Simulation summary

PBE+D3 run on Mg2Cd2ZnHgTe6 (P1) finished: me* = 0.09 m_0
DFT (LDA) run on ZrSn2GeO8 (Cmm2) finished: me* = 0.31 m_0